r2SCAN predicts that a neutral vacancy on the nitrogen sublattice in ZnB₄N₄ (P3̄m1, no. 164) (N-rich chemical potentials) has an energy of formation of 7.80 eV.
r2SCAN+U predicts that CuV₂O₆ (P1̄, no. 2) has a V/N of 11.6 Å³ per atom.
PBEsol gives Ti10O19 (C2/m) an enthalpy of formation of -3.10 eV atom⁻¹. As measured, Ti10O19 (phase not stated) has a formation enthalpy of -8967.7 kJ/mol (298 K).
HSE06 predicts that NaBa3TaO6 (R-3c) has a calculated minimum vertical gap between the valence and conduction bands of 4.93 eV.
HSE06 gives Ca₅Al₆V₄O₂₄ (I4₁22, no. 98) (remark: without LO-TO splitting) a highest optical phonon frequency at Γ of 981 cm⁻¹.
r2SCAN+rVV10 predicts that CuPt-ordered GaAlAs2 (R3m) has a magnetization M of 0.00 μB/atom.
r2SCAN+rVV10 gives Be₇P₃ON₉ (Pmm2, no. 25) a bulk modulus K of 236 GPa.
r2SCAN+rVV10 predicts that Al₂Te₂S (C222₁, no. 20) has an enthalpy of formation of -0.73 eV atom⁻¹.